Calculated properties

[r2SCAN+rVV10] Si(100)-(2×1), with one F on each dimer atom, etch step (*Si)2(*SiF)SnF + F2(g) → (*Si)2SnF2 + *SiF2 (F2 breaking the Sn-Si dimer bond; Sn in place of the reacting Si atom), 1.18 nm² cell: bond length d_Sn–F in the product for the bond formed in the reaction = 1.91 Å, bond length d_Si–F in the product for the bond formed in the reaction = 1.62 Å
[r2SCAN] additional F atom in a-TaC, one cell, deepest site, neighbors: Ta (2.08 Å), Ta (2.34 Å), Ta (2.40 Å), ZPE excluded (remark: not checked against measurements; a site's energy may be too low, if the glass itself settled; a most stable site has a host atom moved to another place, and a lower one may have been missed; a learned potential made the glass): dissolution energy per atom from gaseous F2 at the most stable site = -3.82 eV